DFT results

monoclinic ZrO2 in P2_1/c, tantalum-on-zirconium substitution, charge 0, spin 1/2, about C1 symmetry, nucleus: Zr with 7 O at 2.05 to 2.28 Å, 3.44 Å from the atom with the most spin; HSE06 hybrid DFT (remark: hardly checked against measurements for such a metal; the isotropic part is numerically unsure by about 3 MHz; the isotropic part lacks core polarization); isotropic ⁹¹Zr hyperfine coupling a: -13.0 MHz